First-principles data

Compound, Space group, Case, Theory, Remark, Formation energy [eV]
Al₂PAs, R3m, "neutral vacant Al site (next to 1 As and 3 P), 28 atoms per supercell, pure elements as reference", WC, doubtful: it includes the strain energy of another functional's geometry, 4.93
ZrHf₃O₈, Pmm2, "neutral vacant Hf site (site 1 of 2), 24 atoms per supercell, pure elements as reference", PBEsol, -, 16.58
Nb₂Ta₃C₅, C2/m, "neutral vacant Ta site (site 2 of 2), 30 atoms per supercell, pure elements as reference", rev-vdW-DF2, doubtful: it includes the strain energy of another functional's geometry, 4.38
Ga₅CoY, P4/mmm, "neutral vacant Co site, 28 atoms per supercell, pure elements as reference", PET-OMat-S (machine-learned potential), -, 1.61